DFT results

CdHgSSe (R3m, rhombohedral), -2% (0001) biaxial strain
functional: Stillinger-Weber (force field)
energy relative to the unstrained structure: 7.826 meV per atom
average in-plane stress (tensile positive): -2.428 GPa

Mo<sub>3</sub>WS<sub>8</sub> (Imm2, orthorhombic), uniaxial strain ε = -0.75% along [001]
functional: MACE-MPA-0+D3(BJ) (machine-learned potential)
energy relative to the unstrained structure: 0.874 meV per atom
axial stress under uniaxial loading (tensile positive): -2.083 GPa

delafossite CuInO2 (R-3m), +0.75% biaxial strain in the (0001) plane
functional: r²SCAN
energy relative to the unstrained structure: 0.991 meV per atom
average in-plane stress (tensile positive): 1.504 GPa

Co<sub>3</sub>Ni<sub>2</sub>Si<sub>10</sub> (R-3m, rhombohedral), -2.4% (11-20) biaxial strain
functional: MACE-MPA-0 (machine-learned potential)
energy relative to the unstrained structure: 15.86 meV per atom
average in-plane stress (tensile positive): -8.411 GPa

ilmenite zinc metastannate, +3% (0001) biaxial strain
functional: rigid-ion Morse (force field)
energy relative to the unstrained structure: 20.94 meV per atom
average in-plane stress (tensile positive): 9.547 GPa

HfSnS<sub>4</sub> (P3m1, trigonal), strained +1.5% in shear between [1-100] and [11-20]
functional: r2SCAN+D3(BJ)
energy relative to the unstrained structure: 0.921 meV per atom
shear stress σ<sub>s</sub>: 0.844 GPa

Cu2Sb-type dimanganese antimonide, uniaxial strain ε = +1.5% along [001]
functional: PET-OMat-S (machine-learned potential)
energy relative to the unstrained structure: 1.790 meV per atom
axial stress under uniaxial loading (tensile positive): 2.215 GPa

Sn<sub>5</sub>S<sub>2</sub>Se<sub>2</sub>Te (Imm2, orthorhombic), biaxially strained by +1.5% in the (010) plane, cell otherwise fixed
functional: PBEsol
energy relative to the unstrained structure: 4.206 meV per atom
average in-plane stress (tensile positive): 1.650 GPa